Si-decorated Σ9 [1$\bar{1}$0] (221) symmetrical tilt GB in CsCl-type RuAl (Si on Ru sites), 3.75 solute atoms/nm² / r2SCAN / shortest silicon-ruthenium distance 2.35 Å / shortest silicon-aluminum distance 2.45 Å / q$_{Bader}$(Si solute) -0.31 e / grain boundary expansion relative to the clean boundary, measured along the boundary normal 0.08 Å